First-principles data

| compound | space group | functional | V/N [Å³ per atom] |
|---|---|---|---|
| triclinic C10H8Cl2AgI2N2 | No. 2 | rVV10 | 13.7 |
| triclinic CaZrSiGeO7 | No. 1 | rigid-ion Morse (force field) | 13.1 |